Task: estimate the LC-ωPBE-D3(BJ)/SMD//B3LYP-D4 result for aqueous-phase scission of the gallium–oxygen bond in Ga(OH)2(H2O)-OGa(OH)2(H2O) (a molecular model for Ga2O3) by HF (3 further explicit waters, etchant at 1 mol/L, a path on which the metal first binds the new group) (remark: this method missed its lab check; includes the metal's uptake of water; the metal may hold too few waters; forms with a further bridge, which can be much lower, were left out).
Answer: relative Gibbs energy of the pre-reactive complex (25 °C, separated reactants as zero) -7.3 kJ mol⁻¹, first transition-state free energy referenced to the reactants at infinite separation (gallium–fluorine bond formation, 25 °C) 24.5 kJ mol⁻¹, intermediate free energy referenced to the free reactants (bond not yet broken, entering group other than water bonded to the metal, 25 °C) -22.3 kJ mol⁻¹, G_rel(TS2) at 25 °C (Ga–O bond rupture, isolated reactants = 0) 12.9 kJ mol⁻¹ and Gibbs free energy of the product complex relative to the separated reactants at 25 °C -12.4 kJ mol⁻¹

Task: estimate the PBE0-D3(BJ)/SMD//B3LYP-D4 result for the aqueous cleavage of the In-O bond of In(OH)2(H2O)-OZn(OH)(H2O)2 (a cluster model of an oxide of In, Ga, Zn or Sn, such as IGZO or ITO) by HF (3 further explicit waters, etchant at 1 mol/L, a path on which the metal first binds the new group) (remark: this method missed its lab check; includes the metal's uptake of water; the metal may hold too few waters; forms with a further bridge, which can be much lower, were left out).
Answer: relative Gibbs energy of the pre-reactive complex (25 °C, separated reactants as zero) -36.4 kJ mol⁻¹, first transition-state free energy referenced to the reactants at infinite separation (indium–fluorine bond formation, 25 °C) -2.9 kJ mol⁻¹, G(first intermediate) − G(separated reactants) at 25 °C (intermediate with the bond intact and a new non-water group on the metal) -35.6 kJ mol⁻¹, ΔG(separated reactants → TS2) at 25 °C with 2 H transfers in TS2 -5.3 kJ mol⁻¹, G_rel of intermediate 2 after coordination of a new non-water ligand to the metal and before bond cleavage (25 °C, reference: separated reactants) -10.9 kJ mol⁻¹ and free energy at 25 °C of the third activated complex (cleavage of the In-O bond) with the separated reactants taken as zero -6.2 kJ mol⁻¹

Q: What does ωB97M-V/SMD//B3LYP-D4 give for the aqueous cleavage of the Si-O bond of Si(OPO(OH)2)(OSiH3)2-OSiH3 (a cluster model of SiO2) by HF with H3O⁺ (3 further explicit waters, etchant at 1 mol/L, its parts already together, associative path) (remark: this method missed its lab check)?
A: The relative Gibbs energy of the pre-reactive complex (25 °C, separated reactants as zero) is 8.4 kJ mol⁻¹, the relative Gibbs energy of TS1 (Si-F bond forming and H transfer, 25 °C, separated reactants taken as zero) is 45.6 kJ mol⁻¹, the ΔG of the first intermediate (adduct) vs. separated reactants at 25 °C is 18.7 kJ mol⁻¹, the ΔG‡(TS2, H transfer) measured from the separated reactants at 25 °C is 31.2 kJ mol⁻¹, the second-intermediate free energy referenced to the free reactants (adduct, 25 °C) is 18.3 kJ mol⁻¹ and the free energy at 25 °C of the third activated complex (cleavage of the Si-O bond) with the separated reactants taken as zero is 22.7 kJ mol⁻¹.

Q: What does LC-ωPBE-D3(BJ)/SMD//B3LYP-D4 give for Si–O bond cleavage in Si(OSiH3)F2-OSiH3 (a cluster model of SiO2) by H2O2 in aqueous solution with the reagent's O–O bond left intact (3 further explicit waters, etchant at 1 mol/L, associative path) (remark: this method missed its lab check)?
A: The relative Gibbs energy of the pre-reactive complex (25 °C, separated reactants as zero) is 34.2 kJ mol⁻¹, the ΔGIM relative to the sum of the isolated reactants (adduct intermediate, T = 25 °C) is 58.5 kJ mol⁻¹, the G_rel of transition state 2 (H transfer and Si–O bond rupture, 25 °C, zero at the isolated reactants) is 79.3 kJ mol⁻¹ and the Gibbs free energy of the product complex relative to the separated reactants at 25 °C is 67.3 kJ mol⁻¹.

Task: estimate the LC-ωPBE-D3(BJ)/SMD//B3LYP-D4 result for Si–O scission (cluster: Si(OSiH3)2(CH3)-OSiH3, model for: low-k OSG, etchant: aq. HF2⁻) (3 further explicit waters, etchant at 1 mol/L, associative path) (remark: this method missed its lab check).
Answer: relative Gibbs energy of the pre-reactive complex (25 °C, separated reactants as zero) 33.7 kJ mol⁻¹, first transition-state free energy referenced to the reactants at infinite separation (silicon–fluorine bond formation, 25 °C) 71.8 kJ mol⁻¹, ΔGIM relative to the sum of the isolated reactants (adduct intermediate, T = 25 °C) 61.1 kJ mol⁻¹, G_rel of transition state 2 (H transfer and Si–O bond rupture, 25 °C, zero at the isolated reactants) 69.1 kJ mol⁻¹ and Gibbs free energy of the product complex relative to the separated reactants at 25 °C 38.7 kJ mol⁻¹

Task: estimate the DLPNO-CCSD(T)/CBS//B3LYP-D4 plus ωB97M-V/SMD solvation result for the Si–N bond-breaking reaction between OH⁻ and a cluster mimicking silicon nitride (Si(NH2)(OH)2-NHSiH3) under aqueous conditions (3 further explicit waters, etchant at 1 mol/L, associative path) (remark: this method missed its lab check).
Answer: relative Gibbs energy of the pre-reactive complex (25 °C, separated reactants as zero) 2.6 kJ mol⁻¹, first transition-state free energy referenced to the reactants at infinite separation (silicon–oxygen bond formation, 25 °C) 49.3 kJ mol⁻¹, ΔG of the first intermediate (adduct) vs. separated reactants at 25 °C 17.7 kJ mol⁻¹, ΔG‡(TS2, H transfer) measured from the separated reactants at 25 °C 39.8 kJ mol⁻¹, second-intermediate free energy referenced to the free reactants (adduct, 25 °C) 11.4 kJ mol⁻¹ and Gibbs free energy of TS3 (H transfer) relative to the separated reactants at 25 °C 12.6 kJ mol⁻¹

Q: What does LC-ωPBE-D3(BJ)/SMD//B3LYP-D4 give for hydrolysis of the Si–O bond in the SiO2 cluster model Si(OSiH3)2(OCH3)-OSiH3 by H2O in aqueous solution (3 further explicit waters, in pure water, associative path) (remark: this method missed its lab check)?
A: The relative Gibbs energy of the pre-reactive complex (25 °C, separated reactants as zero) is 21.4 kJ mol⁻¹, the first transition-state free energy referenced to the reactants at infinite separation (silicon–oxygen bond formation, 25 °C) is 61.9 kJ mol⁻¹, the ΔG of the first intermediate (adduct) vs. separated reactants at 25 °C is 57.5 kJ mol⁻¹, the second-intermediate free energy referenced to the free reactants (adduct, 25 °C) is 84.5 kJ mol⁻¹, the G(INT3, adduct) − G(separated reactants) at 25 °C is 73.3 kJ mol⁻¹ and the Gibbs free energy of the fourth intermediate (adduct) relative to the separated reactants at 25 °C is 72.9 kJ mol⁻¹.

Q: What does ωB97M-V/C-PCM//B3LYP-D4 give for aqueous-phase scission of the indium–nitrogen bond in InCl2(H2O)-NH2 (a molecular model for InN) by HCl (3 further explicit waters, etchant at 1 mol/L, its parts already together, a path on which the metal first binds the new group) (remark: this method missed its lab check; includes the metal's uptake of water; the metal may hold too few waters)?
A: The relative Gibbs energy of the pre-reactive complex (25 °C, separated reactants as zero) is -73.7 kJ mol⁻¹, the first transition-state free energy referenced to the reactants at infinite separation (indium–chlorine bond formation, 25 °C) is -47.8 kJ mol⁻¹, the intermediate free energy referenced to the free reactants (bond not yet broken, entering group other than water bonded to the metal, 25 °C) is -86.1 kJ mol⁻¹, the G_rel(TS2) at 25 °C (In–N bond rupture, isolated reactants = 0) is -34.1 kJ mol⁻¹ and the Gibbs free energy of the product complex relative to the separated reactants at 25 °C is -67.0 kJ mol⁻¹.